DFT results

r²SCAN on HSE06 geometries predicts that a substitutional Mo impurity (MoSi) in Si-I (charge state 0, S = 1, approximately Td symmetry) has a summed spin population Σρ(Mo) of 1.71 electrons and a summed spin population Σρ(Si) of 0.29 electrons.